Calculated properties

rhombohedral Bi2Te3 (R-3m), interstitial Mn
functional: DD-RSH-CAM
remark: this charge state isn't settled
nearest-neighbour Mn–Te distance, charge state +2: 2.92 Å